Within r2SCAN+rVV10, manganic oxide (#15) is found to have a density of 5.19 g/cm³, an energy above competing phases of 29 meV/atom and a cohesive energy of 5.19 eV/atom. When Mn2O3 (cubic, Ia-3) is measured, the density is 4.81 g/cm³. When Mn2O3 (phase not stated) is measured, the cohesive energy is 2267.9 kJ/mol (298 K).
MnRh3Si2 (#11) was studied in r²SCAN, where its density equals 8.50 g/cm³, its energy above competing phases equals 2 meV/atom, its cohesive energy equals 5.60 eV/atom and its states at Fermi level equals 0.44 per eV per atom.
Within r²SCAN, cubic europous chloride is found to have a density of 4.42 g/cm³, an energy above competing phases of 8 meV/atom and a cohesive energy of 4.34 eV/atom. Experiment gives EuCl2 (orthorhombic, Pnma) a density of 4.86 g/cm³.
Within r²SCAN, CsNbCl3 (#194) is found to have a density of 3.88 g/cm³, an energy above competing phases of 81 meV/atom and a cohesive energy of 3.95 eV/atom.
caesium silver iron chloride double perovskite was studied in r2SCAN+U, where its density equals 3.91 g/cm³ and its energy above competing phases equals -18 meV/atom.
BaZnPb (#194) was studied in r²SCAN, where its density equals 6.87 g/cm³, its energy above competing phases equals 19 meV/atom, its cohesive energy equals 2.66 eV/atom and its states at Fermi level equals 0.14 per eV per atom.
RbLaTi2O6 (#38) was studied in r²SCAN, where its density equals 5.62 g/cm³, its energy above competing phases equals 6 meV/atom and its cohesive energy equals 6.41 eV/atom.
Within r2SCAN+rVV10, Ba2ScVO6 (Fm-3m) is found to have a density of 6.00 g/cm³, an energy above competing phases of 59 meV/atom and a cohesive energy of 6.37 eV/atom.